According to r2SCAN, Cs₂LiIr(CN)₆ in Fm3̄m, No. 225 has a theoretical density of 3.35 g/cm³, an energy relative to the most stable decomposition products of 14 meV/atom and a cohesive energy (E_coh) of 5.60 eV/atom.

At the r2SCAN level, SrCa₂Ag₄ in Immm, No. 71 shows a theoretical density of 5.30 g/cm³, an energy relative to the most stable decomposition products of 10 meV/atom, a cohesive energy (E_coh) of 2.78 eV/atom and a DOS at E_F of 0.44 per eV per atom.

At the r2SCAN level, B3 calcium telluride shows a theoretical density of 3.14 g/cm³, an energy relative to the most stable decomposition products of 282 meV/atom and a cohesive energy (E_coh) of 3.82 eV/atom. In the lab, CaTe (B1, Fm-3m) shows a density of 4.33 g/cm³. In the lab, CaTe (Fm-3m) shows a cohesive energy of 662 kJ/mol (heats of formation).

According to r2SCAN+rVV10, MgB4 in Pnma has a theoretical density of 2.54 g/cm³, an energy relative to the most stable decomposition products of -1 meV/atom and a cohesive energy (E_coh) of 5.56 eV/atom. When it is measured, the density is 2.495 g/cm³ (pycnometry).

According to r2SCAN, GaGeO3 in P-31m has a theoretical density of 5.05 g/cm³, an energy relative to the most stable decomposition products of 46 meV/atom and a cohesive energy (E_coh) of 4.82 eV/atom.

At the r2SCAN+rVV10 level, MgHgSn₂As₄ in I4̄, No. 82 shows a theoretical density of 5.71 g/cm³, an energy relative to the most stable decomposition products of 13 meV/atom and a cohesive energy (E_coh) of 2.93 eV/atom.

At the r2SCAN level, AgNiPd₂O₆ in C2/m, No. 12 shows a theoretical density of 6.01 g/cm³, an energy relative to the most stable decomposition products of 42 meV/atom and a cohesive energy (E_coh) of 3.85 eV/atom.

At the r2SCAN level, TlHoTe₄ in P4/nbm, No. 125 shows a theoretical density of 7.26 g/cm³ and an energy relative to the most stable decomposition products of 19 meV/atom.

At the r2SCAN+rVV10 level, BaSbF₅ in Pbcm, No. 57 shows a theoretical density of 4.96 g/cm³, an energy relative to the most stable decomposition products of -67 meV/atom and a cohesive energy (E_coh) of 4.66 eV/atom.

At the r2SCAN+rVV10 level, SiSe (silicon monoselenide) in Cmc2₁, No. 36 shows a theoretical density of 3.64 g/cm³, an energy relative to the most stable decomposition products of 47 meV/atom and a cohesive energy (E_coh) of 4.09 eV/atom.

At the r2SCAN level, AlSb (aluminum antimonide) shows a theoretical density of 4.20 g/cm³ and an energy relative to the most stable decomposition products of -279 meV/atom. When AlSb (F-43m) is measured, the density is 4.26 g/cm³ (300 K).

According to r2SCAN, WMo₂NiB₃ in Cmcm, No. 63 has a theoretical density of 10.80 g/cm³, an energy relative to the most stable decomposition products of 1 meV/atom, a cohesive energy (E_coh) of 6.56 eV/atom and a DOS at E_F of 0.33 per eV per atom.